Pb2GeSn (space group Pmm2) (at 1.5 GPa) was studied in optB88-vdW, where its density of states within about 0.2 eV of the Fermi level equals 0.253 states/eV per atom.
CuSnS3 (space group R-3) (-2.25% uniaxial strain along [0001]) was studied in LDA, where its density of states within about 0.2 eV of the Fermi level equals 0.755 states/eV per atom.